Computed values

Compound & Space group & Case & observed & Theory & Mean electron effective mass [electron masses] \\
\hline
rutile SnO2 & P42/mnm & at 4 GPa & SnO2 (P42/mnm) at ambient pressure: electron mass 0.3 m_e (density-of-states) & PBEsol & 0.19 \\
zinc-blende indium phosphide & F$\bar{4}$3m & uniaxial ε_[001] = +3%, ε$_{⊥}$ = 0 & unstrained InP (zincblende, F-43m): electron mass 0.078 m_e & SCAN & 0.06 \\